DFT results

tetragonal BiSr3S4 (1 0 0) (I4/mmm, tetragonal) (15.0 Å film) was studied in r2SCAN+SOC, where its work function equals 2.5 eV.